First-principles data

[HSE06//r²SCAN+rVV10] initially unpassivated GaAs(110) with fluorine adsorbed to an areal density of 11.8 atoms/nm², in-plane supercell area: 1.35 nm2 (remark: a rebuilt layer, which a real surface needn't reach; r2SCAN+rVV10 missed its lab check on level shifts): shift of the vacuum level from the unmodified surface (against the potential deep in the slab) = 1.83 eV
[LAK on r²SCAN geometries] amorphous In-Ga-Zn oxide (In:Ga:Zn = 2:3:1), In atom (bonded to 6 O and 1 H; to 6 O without the defect; 2.32 Å from the defect) at interstitial H (charge -1; as H on metal; nearest metals Zn at 1.7 Å, Ga at 2.0 Å, In at 2.2 Å, In at 2.3 Å and Zn at 2.9 Å) (remark: such values missed their lab check, which had only other elements; a learned potential made the glass; usually not the lowest form at this charge): quadrupole coupling C_Q of ¹¹⁵In = -273 MHz
[harmonic transition-state theory on optB88-vdW//rev-vdW-DF2] reaction Rh(C2H4)2(Cp)* → Rh(C2H4)2* + (Cp)* on Rh(111) precovered with 3.8 NH per nm², periodic surface cell of 1.57 square nanometres (remark: the same calculation in rev-vdW-DF2 missed its lab check on clean surfaces' barriers; only an estimate, as no saddle converged; may be too fast, as any rise to the separated fragments isn't counted): log10 of the forward rate constant in s⁻¹ (200 °C) = 3.3, log10 of the forward rate constant in s⁻¹ (300 °C) = 4.9, log10 of the forward rate constant in s⁻¹ (400 °C) = 6.0
[ωB97M-V//ωB97X-D3(BJ)] the gas-phase protolysis NbCl5 + HBr → NbBrCl4 + HCl (remark: this method missed its lab check on transition metals' reaction enthalpies): reaction enthalpy at 298 K = 0.7 kJ/mol, Gibbs energy of reaction at 100 °C and 1 bar = -2.0 kJ/mol, Gibbs energy of reaction at 200 °C and 1 bar = -2.7 kJ/mol, Gibbs energy of reaction at 300 °C and 1 bar = -3.3 kJ/mol, Gibbs energy of reaction at 400 °C and 1 bar = -4.0 kJ/mol
[HSE06 on r²SCAN+rVV10 geometries] (Sr, Nb)-codoped t-ZrO2 (P42/nmc) with dopants on 3.12% and 6.25% of cation sites, respectively, 0 GPa, Zr29Nb2SrO64 quasirandom supercell, single configuration (remark: not checked against measurements): computed band gap (counting any defect levels) = 5.0 eV
[TASK] missing nitrogen atom with 2 added hydrogen atoms near the interface of Si3N4 with the polar faces of GaN, a-Si3N4/GaN(0001) Ga-face, interface 1, 1.5 Å into the a-Si3N4 (remark: one site in one model; shallow levels aren't counted; the passivant doesn't stay bonded at the defect; the defect moves or rebonds away from this site): stable charge with the Fermi level at the VBM of GaN = 3 e, stable charge with the Fermi level at the CBM of GaN = -1 e
[PBEsol on HSE06 geometries] alpha-quartz SiO2 (space group P3_221), C–S complex (C_O–S_O), charge +1, spin 1/2, about C1 symmetry, nucleus: S with 1 C at 1.76 Å and 2 Si at 2.18 to 2.27 Å, part of the defect, 1.76 Å from the atom with the most spin (remark: the isotropic part lacks core polarization): isotropic ³³S hyperfine coupling a = 35.8 MHz, axial ³³S hyperfine coupling b (A∥ = a + 2b) = 10.7 MHz
[r2SCAN] zinc-blende SiGe (space group F-43m), B on Ge's site next to interstitial O, an ordered alloy, charge -1, Cs symmetry, local vibrational mode: the 2nd highest of 11: share of the mode's kinetic energy (on the defect's B) = 0.60, share of the mode's kinetic energy (on a Si 1.59 Å from the defect's O) = 0.34, share of the mode's kinetic energy (on the defect's O) = 0.05, angle of the motion from a ⟨111⟩ direction (for the defect's B) = 5 degrees